Computed values

When CrNiRb2S4 (space group Fddd) is calculated with r²SCAN+rVV10, the hole mass (along a) is 1.1 m_e, the hole mass (along b) is 1.9 m_e and the hole mass (along c) is 13 m_e.
When Rb3PO4 (space group Pnma) is calculated with DFT (r2SCAN), the hole mass (along b) is 7.6 m_e.